First-principles data

Mg$_{2}$LaAgF$_{8}$ (I4/mmm); PET-MAD-S 1.6 (machine-learned potential); softest optical mode frequency at q = 0 (negative if unstable): -182.7 cm⁻¹